Calculated properties

According to r2SCAN+rVV10, Ta (110) on a rock salt-structured KCl (001) substrate (remark: this method failed a lab check: a work of adhesion's change between two substrates) has a work of separation W_sep of 0.37 J m-2, a work of adhesion (lesser of the work of separation and twice the metal surface energy) of 0.37 J m-2 and an equilibrium wetting angle θeq of 151 deg. According to r2SCAN+rVV10, I-42d CuAlS2(101) on P-62m CaP(10-10) has a work of separation W_sep of 1.35 J m-2, a minimum distance across the interface d_min of 2.30 Å and an interface dipole Δ of 1.00 eV. According to r2SCAN+rVV10, cubic MgAu (110) on a monoclinic Y2GeO5 (20-1) substrate (remark: this method failed a lab check: work of separation) has a work of separation W_sep of 1.15 J m-2. According to r2SCAN+rVV10, rhombohedral Sb (0001) on a hexagonal LaSeF (0001) substrate (remark: this method failed a lab check: work of separation) has a work of separation W_sep of 0.42 J m-2. At the r2SCAN+rVV10 level, Imma BaAg2(011) on P63/mmc BN(0001) (remark: this method failed a lab check: work of separation) shows a work of separation W_sep of 0.34 J m-2. According to r2SCAN+rVV10, cubic MgAg (100) on an orthorhombic Fe3Al2Si4 (021) substrate has a work of separation W_sep of 2.29 J m-2, a minimum distance across the interface d_min of 2.50 Å and a contact potential of -0.15 eV. According to r2SCAN+rVV10, R-3m Bi2Te3(0001) on I4/mmm K2MgH4(001) has a work of separation W_sep of 0.21 J m-2, a minimum distance across the interface d_min of 3.52 Å and an interface dipole Δ of 1.17 eV. At the r2SCAN+rVV10 level, Ir (111) on a GeO2 (110) (rutile type) substrate (remark: this method failed a lab check: a work of adhesion's change between two substrates) shows a work of separation W_sep of 1.25 J m-2, a work of adhesion (lesser of the work of separation and twice the metal surface energy) of 1.25 J m-2 and an equilibrium wetting angle θeq of 125 deg. At the r2SCAN+rVV10 level, P63/mmc Hf(0001) on R-3c Al2O3(0001) (remark: this method failed a lab check: work of separation) shows a work of separation W_sep of 1.73 J m-2. According to r2SCAN+rVV10, C2/m TaSb2(001) on P4/mmm MnPt(110) has a work of separation W_sep of 3.28 J m-2, a minimum distance across the interface d_min of 2.45 Å and a contact potential of -0.83 eV. At the r2SCAN+rVV10 level, orthorhombic Cu3Sn (100) on an orthorhombic Gd3GaO6 (110) substrate (remark: this method failed a lab check: work of separation) shows a work of separation W_sep of 0.91 J m-2. According to r2SCAN+rVV10, cubic TiC (100) on a cubic K2PdCl6 (100) substrate (remark: this method failed a lab check: work of separation) has a work of separation W_sep of 0.29 J m-2. According to r2SCAN+rVV10, P21/c La2SiO5(010) on F-43m BAs(110) has a work of separation W_sep of 0.74 J m-2, a minimum distance across the interface d_min of 1.43 Å and an interface dipole Δ of -1.40 eV. According to r2SCAN+rVV10, Fm-3m Ba2MgWO6(110) on Fm-3m KBr(110) has a work of separation W_sep of 0.50 J m-2, a minimum distance across the interface d_min of 2.55 Å and an interface dipole Δ of 0.88 eV. According to r2SCAN+rVV10, triclinic In4Sn3O12 (001) on a monoclinic As2Te3 (001) substrate has a work of separation W_sep of 0.65 J m-2, a minimum distance across the interface d_min of 1.79 Å and an interface dipole Δ of 0.46 eV. At the r2SCAN+rVV10 level, P4/nmm BaHI(001) on R-3c MgCO3(10-14) shows a work of separation W_sep of 0.28 J m-2, a minimum distance across the interface d_min of 3.14 Å and an interface dipole Δ of -0.12 eV.